Calculated properties

hybrid DFT (HSE06) gives Mo3Cu (P2/m) a density of states within about 0.2 eV of the Fermi level of 0.534 states/eV per atom, a mean Fermi velocity of 4.831 10⁵ m/s, a shear modulus (Hill average) of 84.47 GPa, a Young's modulus (Hill average) of 227.2 GPa, a Poisson's ratio (Hill average) of 0.345 and a longitudinal speed of sound in a polycrystal of 5.990 km/s.